r2SCAN+rVV10//rev-vdW-DF2 predicts that the reaction MoCp(CO)2(NO)(g) + 1/4 CH3CH(CH3)OH(g) → Mo(s) + 1/4 CH3C(CH3)O(g) + 11/8 CH2CHCCH(g) + 3/2 CO2(g) + 1/2 N2(g) (remark: this method missed its lab check, putting depositions too far uphill) has a ΔEel for the reaction of 1.75 eV, a ΔG at 200 °C with each gas at 1 bar of -0.22 eV, a ΔG at 300 °C with each gas at 1 bar of -0.60 eV and a ΔG at 400 °C with each gas at 1 bar of -0.97 eV. optB88-vdW//rev-vdW-DF2 predicts that the reaction Ru(EtCp)2(g) + 2 CH3OH(g) + 15 O2(g) → Ru(s) + 16 CO2(g) + 13 H2(g) (remark: this method missed its lab check, putting depositions too far uphill) has a ΔEel for the reaction of -58.01 eV, a ΔG at 200 °C with each gas at 1 bar of -65.80 eV, a ΔG at 300 °C with each gas at 1 bar of -67.01 eV and a ΔG at 400 °C with each gas at 1 bar of -68.27 eV. rev-vdW-DF2 predicts that the reaction Rh(acac)(CO)2(g) + 3/4 chd(g) → Rh(s) + 5/4 C6H6(g) + 4 CO(g) + 11/4 H2(g) (acac: acetylacetonate, chd: 1,3-cyclohexadiene) (remark: this method missed its lab check, putting depositions too far uphill) has a ΔEel for the reaction of 4.31 eV, a ΔG at 200 °C with each gas at 1 bar of -0.52 eV, a ΔG at 300 °C with each gas at 1 bar of -1.36 eV and a ΔG at 400 °C with each gas at 1 bar of -2.20 eV.